When α-PbO₂-type TiO₂ co-doped with 1 Al on Ti sites and 1 Cl on O sites in 8 formula units (relaxed to zero stress, lowest-energy configuration sampled, SG P1) is calculated with r2SCAN+rVV10 (remark: not checked against measurements; the α-PbO2-type cell's phonons weren't tested), the min(a, b, c) is 4.599 Å, the second-longest lattice constant is 4.917 Å, the largest unit cell length is 5.570 Å, the V per formula unit is 31.42 Å3 and the maximum ionic displacement relative to the ideal sites is 0.37 Å.
We ran r2SCAN+rVV10 on brookite TiO2 with 4 Al for Ti and 4 Ta for Ti in 8 formula units (lowest arrangement found, stress-free, space group Pca21) (remark: not checked against measurements; the brookite cell's phonons weren't tested) and found that its min(a, b, c) is 5.117 Å, its second-longest lattice constant is 5.410 Å, its largest unit cell length is 9.136 Å, its V per formula unit is 31.61 Å3 and its maximum ionic displacement relative to the ideal sites is 0.08 Å.
When CaZrO₃ in the ilmenite (FeTiO3-type) structure (relaxed to zero stress, R3̄ symmetry) is calculated with r2SCAN+rVV10 (remark: not checked against measurements; the ilmenite-type cell's phonons weren't tested), the min(a, b, c) is 5.570 Å, the second-longest lattice constant is 5.570 Å, the largest unit cell length is 15.113 Å, the V per formula unit is 67.67 Å3 and the maximum ionic displacement relative to the ideal sites is 0.07 Å.
When anatase TiO₂:Zr (4 Zr_Ti per 8 f.u.) (one quasirandom arrangement, vanishing stress tensor, sp. gr. P21) is calculated with r2SCAN+rVV10 (remark: not checked against measurements), the min(a, b, c) is 3.890 Å, the second-longest lattice constant is 3.890 Å, the largest unit cell length is 10.142 Å, the V per formula unit is 38.36 Å3 and the maximum ionic displacement relative to the ideal sites is 0.22 Å.
We ran r2SCAN+rVV10 on wurtzite MgO (relaxed to zero stress, P63/mmc symmetry) (remark: not checked against measurements; the wurtzite cell's phonons weren't tested) and found that its min(a, b, c) is 3.472 Å, its second-longest lattice constant is 3.472 Å, its largest unit cell length is 4.169 Å, its V per formula unit is 21.76 Å3 and its maximum ionic displacement relative to the ideal sites is 0.48 Å.
When brookite TiO₂ with 4 Ti replaced by Te in a cell of 8 formula units (one quasirandom arrangement, vanishing stress tensor, sp. gr. P1) is calculated with r2SCAN+rVV10 (remark: not checked against measurements; the brookite cell's phonons weren't tested), the min(a, b, c) is 5.268 Å, the second-longest lattice constant is 5.334 Å, the largest unit cell length is 11.182 Å, the V per formula unit is 39.08 Å3 and the maximum ionic displacement relative to the ideal sites is 1.18 Å.
When anatase TiO₂:Hf (5 Hf_Ti per 8 f.u.) (one quasirandom arrangement, vanishing stress tensor, sp. gr. P2) is calculated with r2SCAN+rVV10 (remark: not checked against measurements), the min(a, b, c) is 3.904 Å, the second-longest lattice constant is 3.904 Å, the largest unit cell length is 10.183 Å, the V per formula unit is 38.79 Å3 and the maximum ionic displacement relative to the ideal sites is 0.14 Å.
We ran r2SCAN+rVV10 on hexagonal 4H-SrCeO₃ (relaxed to zero stress, P31c symmetry) (remark: not checked against measurements; the 4H hexagonal cell is probably only metastable; the 4H hexagonal cell's phonons weren't tested) and found that its min(a, b, c) is 6.147 Å, its second-longest lattice constant is 6.147 Å, its largest unit cell length is 10.749 Å, its V per formula unit is 87.94 Å3 and its maximum ionic displacement relative to the ideal sites is 1.28 Å.
When brookite TiO₂ with 2 substitutional Dy_Ti and 1 V_O in 8 formula units (most stable of the configurations tested, unstressed P1̄ structure) is calculated with r2SCAN+rVV10 (remark: not checked against measurements; the brookite cell is probably only metastable; the brookite cell is partly reconstructed; the brookite cell's phonons weren't tested), the min(a, b, c) is 5.618 Å, the second-longest lattice constant is 5.623 Å, the largest unit cell length is 9.840 Å, the V per formula unit is 38.36 Å3 and the maximum ionic displacement relative to the ideal sites is 1.25 Å.
We ran r2SCAN+rVV10 on anatase TiO2 with 1 Al for Ti and 1 interstitial H in 16 formula units (lowest arrangement found, stress-free, space group P1) (remark: not checked against measurements) and found that its min(a, b, c) is 3.769 Å, its second-longest lattice constant is 3.775 Å, its largest unit cell length is 9.498 Å, its V per formula unit is 33.79 Å3 and its maximum ionic displacement relative to the ideal sites is 0.37 Å.
When anatase TiO2 with 1 Ca for Ti and 1 O vacancy in 8 formula units (lowest arrangement found, stress-free, space group Cm) is calculated with r2SCAN+rVV10 (remark: not checked against measurements; the anatase cell is probably only metastable), the min(a, b, c) is 3.757 Å, the second-longest lattice constant is 3.806 Å, the largest unit cell length is 10.103 Å, the V per formula unit is 36.12 Å3 and the maximum ionic displacement relative to the ideal sites is 0.69 Å.
We ran r2SCAN+rVV10 on defect-pyrochlore-type CdTiO₃ (stress-free, space group Fd-3m) (remark: not checked against measurements; the defect-pyrochlore cell is probably only metastable; the defect-pyrochlore cell's phonons weren't tested) and found that its min(a, b, c) is 9.957 Å, its second-longest lattice constant is 9.957 Å, its largest unit cell length is 9.957 Å, its V per formula unit is 61.69 Å3 and its maximum ionic displacement relative to the ideal sites is 0.18 Å.
When brookite TiO2 with 1 Zn for Ti and 1 O vacancy in 16 formula units (lowest arrangement found, stress-free, space group P1) is calculated with r2SCAN+rVV10 (remark: not checked against measurements; the brookite cell's phonons weren't tested), the min(a, b, c) is 5.149 Å, the second-longest lattice constant is 5.448 Å, the largest unit cell length is 9.170 Å, the V per formula unit is 32.15 Å3 and the maximum ionic displacement relative to the ideal sites is 0.24 Å.
When TiO₂ (anatase, 8 f.u.) with La on 2 of the Ti sites and 2 H in interstitial positions (most stable of the configurations tested, unstressed P1̄ structure) is calculated with r2SCAN+rVV10 (remark: not checked against measurements; the anatase cell is partly reconstructed), the min(a, b, c) is 3.729 Å, the second-longest lattice constant is 3.974 Å, the largest unit cell length is 10.916 Å, the V per formula unit is 39.64 Å3 and the maximum ionic displacement relative to the ideal sites is 1.31 Å.
When ilmenite-type CaHfO3 (stress-free, space group R-3) is calculated with r2SCAN+rVV10 (remark: not checked against measurements; the ilmenite-type cell's phonons weren't tested), the min(a, b, c) is 5.528 Å, the second-longest lattice constant is 5.528 Å, the largest unit cell length is 15.132 Å, the V per formula unit is 66.74 Å3 and the maximum ionic displacement relative to the ideal sites is 0.06 Å.
When an α-PbO₂-type (TiO₂)_8 cell with Ga occupying 4 and Ta occupying 4 of the Ti positions (most stable of the configurations tested, unstressed P2/c structure) is calculated with r2SCAN+rVV10 (remark: not checked against measurements; the α-PbO2-type cell's phonons weren't tested), the min(a, b, c) is 4.587 Å, the second-longest lattice constant is 4.963 Å, the largest unit cell length is 5.565 Å, the V per formula unit is 31.67 Å3 and the maximum ionic displacement relative to the ideal sites is 0.05 Å.
We ran r2SCAN+rVV10 on α-PbO2-type TiO2 with 2 Dy for Ti and 1 O vacancy in 16 formula units (lowest arrangement found, stress-free, space group P1) (remark: not checked against measurements; the α-PbO2-type cell is partly reconstructed; the α-PbO2-type cell's phonons weren't tested) and found that its min(a, b, c) is 4.696 Å, its second-longest lattice constant is 4.989 Å, its largest unit cell length is 5.410 Å, its V per formula unit is 31.62 Å3 and its maximum ionic displacement relative to the ideal sites is 1.84 Å.
When α-PbO₂-structured TiO₂ with 1 Sn replacing Ti for every 16 formula units (sp. gr. C2, zero external stress) is calculated with r2SCAN+rVV10 (remark: not checked against measurements; the α-PbO2-type cell's phonons weren't tested), the min(a, b, c) is 4.548 Å, the second-longest lattice constant is 4.904 Å, the largest unit cell length is 5.517 Å, the V per formula unit is 30.77 Å3 and the maximum ionic displacement relative to the ideal sites is 0.11 Å.
We ran r2SCAN+rVV10 on (In, Ta) co-doped anatase TiO₂ (2 In_Ti + 2 Ta_Ti in 8 f.u.) (most stable of the configurations tested, unstressed P1̄ structure) (remark: not checked against measurements) and found that its min(a, b, c) is 3.865 Å, its second-longest lattice constant is 3.867 Å, its largest unit cell length is 10.055 Å, its V per formula unit is 37.56 Å3 and its maximum ionic displacement relative to the ideal sites is 0.26 Å.
When brookite TiO2 with 2 Er for Ti and 1 O vacancy in 8 formula units (lowest arrangement found, stress-free, space group P-1) is calculated with r2SCAN+rVV10 (remark: not checked against measurements; the brookite cell is partly reconstructed; the brookite cell's phonons weren't tested), the min(a, b, c) is 5.051 Å, the second-longest lattice constant is 5.222 Å, the largest unit cell length is 10.171 Å, the V per formula unit is 33.18 Å3 and the maximum ionic displacement relative to the ideal sites is 1.12 Å.
We ran r2SCAN+rVV10 on anatase TiO2 with 1 Be for Ti and 2 Sb for Ti in 8 formula units (lowest arrangement found, stress-free, space group P1) (remark: not checked against measurements) and found that its min(a, b, c) is 3.811 Å, its second-longest lattice constant is 3.813 Å, its largest unit cell length is 9.649 Å, its V per formula unit is 35.04 Å3 and its maximum ionic displacement relative to the ideal sites is 0.88 Å.
When anatase TiO₂:Al (2 Al replacing Ti, 1 O vacancy, 16-formula-unit cell) (one quasirandom arrangement, vanishing stress tensor, sp. gr. P1) is calculated with r2SCAN+rVV10 (remark: not checked against measurements), the min(a, b, c) is 3.739 Å, the second-longest lattice constant is 3.772 Å, the largest unit cell length is 9.539 Å, the V per formula unit is 33.63 Å3 and the maximum ionic displacement relative to the ideal sites is 0.34 Å.
When wurtzite MgO with 4 Be for Mg in 16 formula units (one quasi-random cell, stress-free, space group P1) is calculated with r2SCAN+rVV10 (remark: not checked against measurements; the wurtzite cell's phonons weren't tested), the min(a, b, c) is 3.128 Å, the second-longest lattice constant is 3.167 Å, the largest unit cell length is 4.810 Å, the V per formula unit is 20.57 Å3 and the maximum ionic displacement relative to the ideal sites is 1.24 Å.
We ran r2SCAN+rVV10 on brookite TiO2 with 1 Zn for Ti and 1 O vacancy in 8 formula units (lowest arrangement found, stress-free, space group P1) (remark: not checked against measurements; the brookite cell's phonons weren't tested) and found that its min(a, b, c) is 5.170 Å, its second-longest lattice constant is 5.447 Å, its largest unit cell length is 9.233 Å, its V per formula unit is 32.48 Å3 and its maximum ionic displacement relative to the ideal sites is 0.47 Å.